DFT results

The neutral Sc vacancy (site 2 of 3) in Sc$_5$ZrSb$_6$ [C2/m, no. 12] (48-atom supercell, referenced to the pure elements) was studied in r2SCAN meta-GGA, where its defect formation enthalpy ΔH$_f$ equals 2.99 eV.